DFT results

Within r2SCAN, L12 HfPt3 is found to have an elastic modulus c11 of 379 GPa, an elastic modulus c12 of 188 GPa and an elastic modulus c44 of 138 GPa.